Simulation summary

* Mg2CdZn2O5 (space group R3m, No. 160), under uniaxial strain of -3% in the [0001] direction: DFT (PBEsol) average volume per atom 13 A^3/atom